Calculated properties

Crystal  System  Theory  Remark  E$_{seg}$ of Be from mid-film, negative = favorable [eV per Be]
a free-standing (110) film of 6 cation layers cut from rutile (P42/mnm) TiO2  2×1 cell, bare, doped with 1 Be for Ti and 1 O vacancy per 38 Å² cell, dopants in the outermost cation layer  one-shot HSE06 on r2SCAN+rVV10 orbitals and geometries  the same calculation in r2SCAN+rVV10 missed its lab check  -0.589